{"compound": "CsLuO2", "space_group": "P63/mmc", "system": "carriers: electrons", "method": "a model fitted to full electron-phonon transport (PBEsol, on bands fitted to HSE06's)", "best power factor with electrons, as a mean over directions, by a model fitted to full matrix elements [μW/(cm K²)]": 6.6}
{"compound": "K2AuSb", "space_group": "Cmcm", "system": "carriers: electrons", "method": "a model fitted to full electron-phonon transport (PBEsol, on bands fitted to HSE06's, with spin-orbit coupling)", "best power factor with electrons, as a mean over directions, by a model fitted to full matrix elements [μW/(cm K²)]": 7.2}